amorphous C55Si20N15H10 at 2.856 g/cm³ was studied in r2SCAN+rVV10 (remark: a learned potential made the glass), where its modulus of elasticity equals 302 GPa, its average coordination number Z equals 3.51, its mean bond distance equals 1.639 angstrom, its formation energy E<sub>f</sub> equals 0.0515 eV per atom and its mean normal stress (positive in compression) equals 10 GPa.
a-SiBPO<sub>x</sub> (Si:B:P = 52:38:10) was studied in r2SCAN+rVV10 (remark: a learned potential made the glass), where its ρ equals 2.137 g/cm³, its modulus of elasticity equals 46.2 GPa, its avg. CN of cations equals 3.66, its mean bond distance equals 1.531 angstrom and its formation energy E<sub>f</sub> equals -2.73 eV per atom.
Within r2SCAN+rVV10, amorphous Ta61Ge28Bi11 oxide (remark: a learned potential made the glass) is found to have a ρ of 6.920 g/cm³, a modulus of elasticity of 82.8 GPa, an avg. CN of cations of 5.33, a mean bond distance of 1.967 angstrom and a formation energy E<sub>f</sub> of -2.55 eV per atom.
Within r²SCAN, a-GeSiTeS (atomic ratio Ge:Si:Te:S = 10:20:40:30) (remark: a learned potential made the glass) is found to have a static relative permittivity ε<sub>r</sub> of 11.3.
a-Si-Al-O-N (cation ratio Si:Al = 69:31, N/(N+O) = 0.5) was studied in r2SCAN with HSE06's shift (remark: a learned potential made the glass), where its theoretical E<sub>Tauc</sub> equals 5.10 eV and its refractive index at a wavelength of 633 nm equals 1.828.
Within r2SCAN with HSE06's shift, a-Si-Al-Mg-Ca-O-N (cation ratio Si:Al:Mg:Ca = 53:19:18:10, N/(N+O) = 0.18) (remark: a learned potential made the glass) is found to have a theoretical E<sub>Tauc</sub> of 5.38 eV and a refractive index at a wavelength of 633 nm of 1.673.
Within r2SCAN+rVV10, a-Ge–Sb–Te–Se (47 at.% Ge, 6 at.% Sb, 20 at.% Te and 27 at.% Se) (remark: a learned potential made the glass) is found to have a ρ of 5.192 g/cm³, a modulus of elasticity of 31.8 GPa, an average coordination number Z of 3.02, a mean bond distance of 2.590 angstrom and a formation energy E<sub>f</sub> of -0.0240 eV per atom.
Within r2SCAN with HSE06's shift, a-Ge–Sb–Se (35 at.% Ge, 15 at.% Sb and 50 at.% Se) (remark: a learned potential made the glass; this method failed a lab check: Tauc gap, between like materials) is found to have a theoretical E<sub>Tauc</sub> of 0.698 eV.